formula, space group, case, method, remark, result, observed
YSc2N3, Cmcm, -, PBE, -, unit cell dimension a 4.671 Å; b 13.91 Å; lattice parameter c 4.671 Å, -
ordered Zr0.5Ti0.5Si2(1 1 0) surface, F222, 4.3 Å film, PBE, doubtful, E_vac − E_F 3.6 eV, -
VNbO4(1 1 0) surface, I41md, 4.7 Å film, WC, -, conduction band minimum below the vacuum level 4.8 eV, -
ordered CdSe0.5Te0.5, P3m1, "neutral missing Se atom (site 3 of 3), 36-atom cell", HSE06@PBE, -, computed widest band gap in the vicinity of the Fermi level 0.890 eV; computed E_LUMO − E_HOMO 0.890 eV, -
1T-hafnium disulphide, -, "two-dimensional (2D) nanosheet, 2 layers", optB88-vdW, -, computed VBM–CBM gap 1.2 eV, HfS2 (P-3m1): band gap 1.96 eV (n-type)
chalcopyrite copper gallium selenide(1 1 0) surface, -, 7.9 Å film, PBE+U, doubtful: it includes the strain energy of another functional's geometry, surface energy 0.3 J m-2, -
Sn2Pt2S4TeSe3, -, two-dimensional (2D) nanosheet, LAK, doubtful: it includes the strain energy of another functional's geometry, enthalpy of mixing from the two-dimensional end members SnPtS2Se2 and SnPtS2Te2 of the same structure type -1.751 meV atom⁻¹, -
LiCa4GaAs4(0 1 0) surface, Cm, 4.2 Å film, HSE06@PBE, -, computed VBM–CBM gap 1.7 eV, -
BaFe2PAs(1 0 0) surface, I4mm, 3.8 Å film, PBEsol, doubtful, conduction band minimum below the vacuum level 4.2 eV, -
ordered GeS0.5Te0.5(0 1 0) surface, Cm, 8.0 Å film, PBEsol, -, computed VBM–CBM gap 0.7 eV, -
Ag2In5, -, "thin (001)-oriented layer, about 7 Å thick ({210} on the underlying cubic axes), with Sn for the outermost In", PBEsol, -, mean NN distance 2.929 Å; geometric thickness (center to center of the outermost atoms) 5.413 Å; nearest-neighbour distance from a substitution site to the rest of the slab 2.953 Å, -
copper monoselenide, Pmmn, "two-dimensional (2D) nanosheet, 1 layer", r2SCAN+rVV10, -, "near-Fermi-level density of states (DOS, window half-width ≈ 0.2 eV) 0.370 states/eV per atom", -